Q: What does BEEF-vdW give for Co2ZrGe2 (space group I4/mmm)?
A: The calculated band gap is 0.0 eV.